First-principles data

Calculations on the reaction O-GaEt2* + H2O2 → O-GaEt(OEt)* + H2O (oxidant's insertion; following O-H* + GaEt3 → O-GaEt2* + C2H6; the grafted Ga is bonded to one O and one OH of the surface) on hydroxylated β-Ga2O3(010) with 5.8 terminal and 5.8 bridging OH/nm² (A = 1.37 nm² per surface cell) with HSE06-D3(BJ)//r2SCAN+rVV10 (remark: not checked against measurements; a higher saddle may lie on the way; a lower path may exist; a structure isn't fully relaxed; the barrier may be largely the molecule's release from another site) yield an activation barrier (from the adsorbed state) of 1.74 eV, a transition-state energy (relative to the separated reactants) of 0.76 eV and a reverse barrier (from the adsorbed products) of 5.56 eV. With DFT (r2SCAN), we obtain for an O vacancy with added 2 F near the interface of monoclinic HfO2(001) on amorphous SiO2 (1.5 Å into the monoclinic HfO2 from interface 1) (remark: one site in one model; a lower state of another sort isn't counted; not checked against measurements) a binding energy (positive if bound) relative to 2 separate atoms of interstitial F 3.4 Å into the monoclinic HfO2 (Fermi level at the VBM of monoclinic HfO2) of 6.00 eV and a binding energy (positive if bound) relative to 2 separate atoms of interstitial F 3.4 Å into the monoclinic HfO2 (Fermi level at mid-gap of monoclinic HfO2) of 6.00 eV. Calculations on an N atom (bonded to 2 C and Hf, and to Si of the surface; one of 3 alike) of intact adsorbed HfCp(NMe2)3 on pristine CoSi2(111) terminated by a complete Si–Co–Si triple layer (0.91 nm⁻² coverage) with r2SCAN ΔSCF on r2SCAN+rVV10 geometries (remark: not checked against measurements; partly dissociated, with a bond stretched by over 18%) yield a core-level N 1s binding-energy shift (relative to N bonded to 2 C and Hf in gaseous HfCp(NMe2)3, a mean over 3 such atoms, after adding the adsorbate-free surface's work function) of 1.35 eV, an initial-state part of the N 1s shift (relative to N bonded to 2 C and Hf in gaseous HfCp(NMe2)3, a mean over 3 such atoms, after adding the adsorbate-free surface's work function) of 3.32 eV and a final-state (screening) part of the N 1s shift (relative to N bonded to 2 C and Hf in gaseous HfCp(NMe2)3, a mean over 3 such atoms, after adding the adsorbate-free surface's work function) of -1.97 eV. With hybrid DFT (HSE06), we obtain for an As vacancy near the interface of Al2O3 on Ga-terminated GaAs(001) (1.7 Å into the GaAs from interface 1, the upper cation-terminated (001) face of GaAs against Al2O3) (remark: one site in one model; shallow levels aren't counted; includes a wider rearrangement of the stack) a stable charge with the Fermi level at the VBM of GaAs of 1 e and a stable charge with the Fermi level at the CBM of GaAs of -1 e. With RPBE on rescaled r2SCAN geometries, we obtain for a free-standing 1.58 nm thick (010) film of TiSi2 (space group Cmcm) (11 atomic layers, both faces Si-terminated and cut 1.99 Å above the next Ti layer) (remark: this method missed its lab check on elements' work functions) a work function of 5.07 eV. Calculations on In_As in the vicinity of the HfO2/InAs(001) (In-terminated) interface (1.1 Å into the InAs from interface 2, the lower cation-terminated (001) face of InAs against HfO2, at a site bonded to 4 In) with DFT (r2SCAN) (remark: one site in one model; one charge is only metastable; the same calculation in HSE06 missed its lab check) yield a transition level above valence band of InAs (0/-1) of 0.48 eV and a transition level above valence band of InAs (-1/-2) of 0.58 eV. Calculations on F_O-H_i in zircon-type ZrSiO4 (charge +1, spin 1/2, about C1 symmetry, nucleus: Si with 4 O at 1.60 to 1.73 Å, 3.11 Å from the atom with the most spin) with PBEsol on HSE06 geometries (remark: this charge is never the stable one; the isotropic part lacks core polarization) yield an isotropic ²⁹Si hyperfine coupling a of -2.64 MHz and an axial ²⁹Si hyperfine coupling b (A∥ = a + 2b) of -0.23 MHz. Calculations on SiH2I2/TaSi2(10-12) (Si termination, N(CH3)2 precoverage 3.9 nm⁻²) (in-plane cell area 1.53 nm²) with rev-vdW-DF2 (remark: an adsorbed state may be short-lived; it may split as it lands) yield a I-Si bond length within the adsorbate of 2.45 Å and a Si-H bond length within the adsorbate of 1.49 Å. Calculations on (Li, Hf) co-doped layered hexagonal AlN with 8.33% Li and 16.7% Hf on the cation sites, layers held flat (σ = 0, single SQS configuration, Al36Hf8Li4N48) with DFT (r2SCAN) (remark: not checked against measurements) yield an energy relative to the wurtzite phase of 109.5 meV per formula unit. Calculations on an O atom (bonded to C; one of 3 alike) of intact adsorbed W(CO)6 on bare Co(0001) (coverage 1.19 per nm²) with r2SCAN on r2SCAN+rVV10 geometries (remark: at best metastable, as a reacted form is lower) yield a Bader charge of O (ground state) of -1.12 e. Calculations on La_Hf-Mg_Hf in ordered Hf0.5Zr0.5O2 (space group Pc, no. 7) (polar orthorhombic phase, Hf and Zr in alternate (001) planes, charge 0, spin 1/2, about C1 symmetry, nucleus: Zr with 7 O at 2.05 to 2.27 Å, 2.09 Å from the atom with the most spin) with PBEsol on HSE06 geometries (remark: a lower, rearranged state exists; the isotropic part lacks core polarization) yield an axial ⁹¹Zr hyperfine coupling b (A∥ = a + 2b) of 0.41 MHz. Calculations on an O atom (bonded to 4 In and 1 Zn; 3.00 Å from the defect) at an O vacancy with one H 2.2 Å away (charge -1; as H on metal; the missing O was bonded to 1 Ga and 2 Zn; the metals nearest to the vacant site are In at 1.6 Å, In at 1.8 Å, Ga at 2.5 Å, Zn at 2.6 Å and Zn at 3.2 Å) in amorphous InGaZnO_x (In/Ga/Zn molar ratio 2/1/3) with LAK on r2SCAN geometries (remark: such values missed their lab check; a learned potential made the glass; the structure isn't a minimum in HSE06; metals trap two of the electrons, and in HSE06 such forms are almost never as stable as charge +1; includes a lasting rearrangement of the glass) yield a quadrupole coupling C_Q of ¹⁷O of -0.98 MHz.